Computed values

Within MACE-MPA-0+D3(BJ) (machine-learned potential), Bi2OS2 (P4/nmm) (-3% biaxial strain in the (110) plane) is found to have a lowest zone-center optical phonon frequency (negative if imaginary) of 24.91 1/cm.